full-Heusler Co2CrSi; RPBE (remark: without LO-TO splitting); ω_max(Γ) 295 cm^-1
Cd2SeS (Pmn21, #31); revPBE; electron effective mass m* 0.10 m0
BaSrIn6 (Fm-3m); r²SCAN; calculated density 6.402 g/cm³; mean nearest-neighbor separation 3.473 Å; unit cell dimension a 9.824 Å; average distance from the In site to its 12 nearest neighbors 3.473 Å
W4S7Se (Pm), -1% uniaxial strain along [010]; PBE+D3(BJ); computed lowest direct bandgap 1.321 eV
WMoS3O (Imm2); r²SCAN (remark: doubtful: the cells may differ in a second way, such as a distortion that only some of them made, so their differences needn't come from the stated change); heat of formation -0.78 eV/atom
MgSn2O3 (Cmc21, #36), on the lattice of MgZn2O3; GGA-PBE; electronic density of states near the Fermi level (within about 0.4 eV) 0.178 states/eV per atom
SnTiO2 (R-3m); LDA; heat of formation -2.26 eV/atom
Ca2ZrHfO6 (I4/m, #87); SevenNet-l3i5 (machine-learned potential); heat of formation -3.26 eV/atom